Calculated properties

Sn5SiC6 (space group Cm); PET-OMat-S (machine-learned potential); transverse speed of sound in a polycrystal 3.302 km/s; elastic Debye temperature 436.2 K
Cs4Ag2TaNbSe8 (space group F222); PET-MAD-S 1.6 (machine-learned potential); transverse speed of sound in a polycrystal 1.328 km/s; elastic Debye temperature 133.6 K